First-principles data

SrNiGe2 (space group R-3m), (11-20) surface, 4.0 Å film / PBEsol / work function φ: 3.54 eV
LaYCu₂Si₂ (112̄0) (space group P3̄m1, No. 164), 4.1 Å thin film / PBEsol (remark: doubtful: the cells may differ in a second way, such as a distortion that only some of them made, so their differences needn't come from the stated change) / work function φ: 3.15 eV
Ti₄IrRh (110) (space group P4/mmm, No. 123), 8.6 Å thin film / r2SCAN+SOC / work function φ: 4.20 eV
Mn₃Rh, (111) slab, approximately 8 Å thick, with Fe on the outermost Mn sites / HSE06 (remark: doubtful: the cells may be in different spin or electronic states, so their differences needn't come from the stated change) / work function φ: 4.53 eV
CaZn (112̄0) (space group R3̄m, No. 166), 6.5 Å thin film / HSE06 / work function φ: 3.16 eV
Ta₃WMo₂ (110) (space group P4/mmm, No. 123), 9.0 Å thin film / HISS / work function φ: 4.93 eV
Zr2Pt2Ga (space group C2/c), (100) surface, 13.3 Å film / LDA / work function φ: 3.69 eV
SrAgCu (112̄0) (space group P6̄m2, No. 187), 13.4 Å thin film / WC / work function φ: 3.22 eV